Within vdW-DF2, SiH4 on the bare NiAl(110) surface (non-dissociative adsorption, θ = 1.08 nm⁻²) (remark: partly dissociated, with a bond stretched by over 18%) is found to have a shortest H(adsorbate)-Ni(surface) bond length of 1.60 Å.